First-principles data

[r2SCAN+U] ThScMnO₅ (Pnma, #62): calculated energy gap = 1.24 eV
[DFT (r2SCAN)] FeCoNiCuSr₂N₄ (P1, #1): mean atomic volume = 14.6 Å3/atom
[hybrid DFT (HSE06)] MgB₂C₆ (P2₁/c, #14): calculated energy gap = 0.49 eV
[DFT (r2SCAN)] WNiN₂ (P6₃/mmc, #194): mean atomic volume = 9.5 Å3/atom
[DFT (r2SCAN)] BiTlO₄ (Pmc2₁, #26): mean atomic volume = 14.7 Å3/atom
[DFT (r2SCAN)] CoMn₂Ge (I4̄m2, #119): shear elastic modulus = 75 GPa, tensile modulus = 187 GPa
[r2SCAN+DMFT at 600 K with a fixed double counting, paramagnetic] Fe3RhAl4 (P4/mmm), double counting: fixed, bands: r2scan, kelvin: 600: gap in the paramagnetic DMFT spectral function = 0.0 eV, maximum single-axis long-lived local moment of the paramagnetic phase from DMFT = 1.00 Bohr magnetons, maximum DMFT instantaneous local moment √⟨m_z²⟩ = 1.85 Bohr magnetons
[r2SCAN+rVV10] InC₂ (P4₂/mmc, #131): ρ_calc = 3.66 g cm⁻³, energy above the convex hull of competing phases = 1068 meV/atom, cohesive energy per atom = 4.95 eV atom⁻¹, total density of states (TDOS) at E_F = 0.13 per eV per atom
[r2SCAN+rVV10] cobaltous bromide (Pnnm, #58), (011) surface: surface energy = 0.28 J m-2
[DFT (r2SCAN)] AlMn₄Ge (Amm2, #38): total magnetic moment per atom = 1.03 Bohr magnetons per atom
[DFT (r2SCAN)] ScCu₃O₃ (P2/c, #13): total magnetic moment per atom = 0.00 Bohr magnetons per atom
[r2SCAN+rVV10] FeSO4·5H2O (P-1): mean atomic volume = 8.4 Å3/atom
[DFT (r2SCAN)] Al₃Mn₂Th (P6/mmm, #191): ρ_calc = 6.44 g cm⁻³, energy above the convex hull of competing phases = -35 meV/atom, cohesive energy per atom = 4.27 eV atom⁻¹, total density of states (TDOS) at E_F = 0.50 per eV per atom
[r2SCAN+rVV10] Mg3Sb2As4 (C2/m): ρ_calc = 4.70 g cm⁻³, energy above the convex hull of competing phases = 200 meV/atom, cohesive energy per atom = 2.83 eV atom⁻¹, total density of states (TDOS) at E_F = 0.04 per eV per atom
[r2SCAN+rVV10] CoY₂Se₂F₄ (P6₃/mmc, #194): ΔE_f = -2.97 eV atom⁻¹
[DFT (r2SCAN)] TaTiAlN₄ (P2/m, #10): mean atomic volume = 10.7 Å3/atom
[r2SCAN+U] V₂NbO₆ (Pc, #7): maximum atomic magnetic moment μ_max = 1.41 Bohr magnetons, magnetisation μ_0M = 0.36 T, E(lowest non-FM order) − E(FM) = 5 meV per magnetic atom
[DFT (r2SCAN)] SnGe (Pnnm), (011) surface: surface energy = 0.85 J m-2
[DFT (r2SCAN)] BiTa₆Sb (Pm3̄, #200): total magnetic moment per atom = 0.00 Bohr magnetons per atom
[r2SCAN+rVV10] SrY2F8 (C2/m): shear elastic modulus = 29 GPa, tensile modulus = 78 GPa
[r2SCAN+rVV10] Ge₄As₂S (R3̄m, #166): ρ_calc = 5.69 g cm⁻³, energy above the convex hull of competing phases = 189 meV/atom, cohesive energy per atom = 3.57 eV atom⁻¹, total density of states (TDOS) at E_F = 0.16 per eV per atom
[r2SCAN+rVV10] Sn₂HfO₆ (P4₂/mnm, #136): ρ_calc = 7.75 g cm⁻³, energy above the convex hull of competing phases = 39 meV/atom, cohesive energy per atom = 5.96 eV atom⁻¹
[r2SCAN+D4] orthorhombic cobalt ditelluride (Pnnm, #58): total magnetic moment per atom = 0.33 Bohr magnetons per atom
[r2SCAN+U] NiIr2O5 (Cmcm): ρ_calc = 9.13 g cm⁻³, energy above the convex hull of competing phases = 288 meV/atom
[DFT (r2SCAN)] Fe₃Ge (I4/mmm, #139): magnetocrystalline anisotropy field from self-consistent r2SCAN calculations = 1.7 T, self-consistent r2SCAN magnetic hardness parameter = 0.69, upper bound on (BH)_max from self-consistent r2SCAN = 670 kJ/m³, r2SCAN saturation magnetization μ_0M_s = 1.84 T
[DFT (r2SCAN)] Cu₂W₅V₃ (Pbcm, #57): ΔE_f = -0.05 eV atom⁻¹
[r2SCAN+rVV10] BiInNb₃ (P4mm, #99) (remark: the magnetic order is undecided): total magnetic moment per atom = 0.00 Bohr magnetons per atom
[DFT (r2SCAN)] Sn₃Ta₂Hf (P6/mmm, #191): mean atomic volume = 23.9 Å3/atom
[r2SCAN+rVV10] TlBiSe2 (Fd-3m): calculated lowest direct bandgap = 0.23 eV
[DFT-PBEsol] Mo₉Ge (C2/m, #12): mean atomic volume = 15.2 Å3/atom
[DFT (r2SCAN)] ScNiAs (F-43m): relative energy of the ZrBeSi-type structure = 54 meV/atom
[DFT (r2SCAN)] AlPtSc₂ (Fm3̄m, #225): total magnetic moment per atom = 0.00 Bohr magnetons per atom